Computed values

compound	space group	method	Debye temperature from elastic wave velocities [K]
Zn4SO3	P-43m	PET-OMAD-S+D3(BJ) (machine-learned potential)	335.5
ordered Sn0.5Ge0.5Te0.75Se0.25	Cm	MACE-MPA-0 (machine-learned potential)	157.8
PtTiSi2	Pmc2_1	PBE	291.0
ordered Sc0.5In0.5N	P4/mmm	LDA	636.5
CuAu-type In0.5Ga0.5P	-	PET-OMat-S (machine-learned potential)	339.2
ordered Na0.5Li0.5ScF4	P2/m	PBE	343.4
Ag3Cu5	I4/mmm	EAM (force field)	314.2
InYSc2O6	R3	r2SCAN	539.1
MgCuAg	Imma	EAM (force field)	271.5
ZnCdTe2	P-4m2	vdW-DF-cx	185.2
TaScN2O	Cmmm	PBE	347.8
Na9SbP2	Immm	PET-MAD-S 1.6 (machine-learned potential)	299.9
InAgTeSe	Pmm2	PBEsol	164.9
In5AlAs6	Cm	PET-OMAD-S (machine-learned potential)	244.5
In3Al2As5	Imm2	SevenNet-0 (machine-learned potential)	239.4
ordered In0.2Ga0.4Al0.4P	Imm2	PET-OMAD-S (machine-learned potential)	394.6
ordered Ga1.5Al0.5NP	Cmm2	PET-OMat-S (machine-learned potential)	512.3
In5GaAs6	Cm	SevenNet-l3i5+D3(BJ) (machine-learned potential)	222.2
ordered Sn0.25Si0.75	Fmm2	GFN1-xTB (tight binding)	311.3
Al2Ga4N4SbP	Cm	MACE-MPA-0 (machine-learned potential)	330.4
GeSi4C	Imm2	PET-OMat-S (machine-learned potential)	577.8
AlGaInP3	Imm2	SevenNet-l3i5 (machine-learned potential)	371.3
WSiC2	R3m	PBE	543.0
ordered MgAl0.25In0.75	R-3m	PET-MAD-S 1.6 (machine-learned potential)	265.9
Y2Re4Si2BC	C2/m	MACE-MPA-0 (machine-learned potential)	327.3
WGeSi	Cmcm	PBE	516.1
ZnCdO2	P4/mmm	r2SCAN	418.5
ordered Zn0.25Cd0.75S	P-43m	Stillinger-Weber (force field)	331.0
ordered Na0.5Li0.5Ta0.5Nb0.5O3	R3	SevenNet-0 (machine-learned potential)	349.2
LaYRe4Si2C2	Amm2	PET-OMat-S (machine-learned potential)	332.5
Rh3Pt5	I4/mmm	PBEsol	335.3
ordered In0.75Ga0.25As0.5Sb0.5	Pmm2	PET-MAD-S 1.6 (machine-learned potential)	224.1